Formula; Space group; Functional; Largest lasting magnetic moment of any d shell in the paramagnetic regime [μB]; Largest instantaneous d-shell moment m_inst [μB]; m*/m_band
TiAu3; Pm-3m; PBEsol+DMFT; 1.287; 1.942; 2.014